Simulation summary

crystal & space group & system & functional & remark & result \\
\hline
intermetallic Rh2CoAl3 & #123 & - & vdW-DF2 & doubtful: it includes the strain energy of another functional's geometry & E_form -0.84 eV/atom \\
RuIr3Co3 & P63/m & - & HSE06 hybrid DFT & - & density of states N(E) averaged over approximately EF ± 0.4 eV 0.485 states/eV per atom; spin polarisation near the Fermi level 2.30 %; largest local magnetic moment (spin contribution) 2.243 μ_B \\
NiSnSb (nickel tin antimonide) & #166 & (0001)-oriented surface, 7.0 Å thick film & r2SCAN+rVV10 & - & workfunction 4.46 eV \\
(1 0 1) Cu2SiSe4 surface & #121 & 9.5 Å thick film & vdW-DF3-opt1 & - & workfunction 5.64 eV \\